Computed values

formula, symmetry, functional, shear modulus [GPa], Young's modulus [GPa]
CuBeAlSi2S7, P61, DFT (r2SCAN), 27, 69
Ba₃TiO₅, I4/mcm, DFT (r2SCAN), 38, 98
Fe₁₁Co₇Al₂, P4̄m2, DFT (r2SCAN), 108, 274
Sc₄CuBi₂, P4̄m2, r2SCAN+rVV10, 31, 81
Lu₂HfTi₃Ga₃N₃, Cm, DFT (r2SCAN), 92, 227
TiWC2, P63/mmc, DFT (r2SCAN), 233, 566
CdIn₂GeN₄, I4̄2m, DFT (r2SCAN), 63, 166
HfNbS, Pnma, DFT (r2SCAN), 83, 215